DFT results

## Lu2O2Se (P63/mmc), (11-20) surface, 5.6 Å film
HSE06 hybrid DFT results
E_vac − E_VBM: 5.63 eV

## La3InO6 (Cmc21), Fe substituting for In, 1 in 4
r²SCAN+rVV10 results
substitutional energy: -0.09 eV

## Co3 Fe1 Ni8 (P3̄1m), (101̄0) face, slab thickness = 3.7 Å
DFT-LDA results
remark: doubtful: it includes the strain energy of another functional's geometry
specific surface energy: 3.50 J/m^2

## K2SnZrSe4 (P2/m), neutral Se interstitial, 32-atom cell, from the pure elements
GGA-PBEsol results
energy of formation: 1.05 eV

## Bi2 Sn1 Zn1 (I4̄2d), Sn-site In, 1/8 substitution
GGA-PBEsol results
substitutional energy: -0.02 eV

## Fe1 Mg6 O8 V1 (P4/mmm)
GGA-PBEsol results
density of electronic states g(E) within roughly 0.4 eV on either side of the Fermi level: 0.293 states/eV per atom
spin polarisation in the vicinity of the Fermi level: -12.33 %
maximum spin magnetic moment on a single atom: 3.190 Bohr magnetons

## Al1 Au1 Ta2 (I4/mmm), (100) face, slab thickness = 9.7 Å
r2SCAN meta-GGA results
work function: 4.24 eV

## Mo4 Rh1 V5 (P4/mmm), (110) face, slab thickness = 4.3 Å
HSE12 results
calculated band gap Eg: 0.00 eV

## ordered In₀.₄Ga₀.₆N (I4̄m2), N-site O (site 2 of 3), 1/25 substitution
MACE-MPA-0 (machine-learned potential) results
substitutional energy: -2.61 eV

## SeO2 (Pmc21)
HSE06+D3 results
remark: doubtful: two programs disagree under rev-vdW-DF2
unit cell dimension c: 7.806 Å
mean nearest-neighbour distance: 1.676 Å
average distance between Se and its 3 nearest neighbours: 1.733 Å

## CaY2Se4 (Imma), (110) surface, 14.5 Å film
HSEsol+SOC results
E_vac − E_VBM: 5.69 eV

## hexagonal YSi₂, Si-site As, 1/24 substitution
r2SCAN meta-GGA results
substitutional energy: 0.02 eV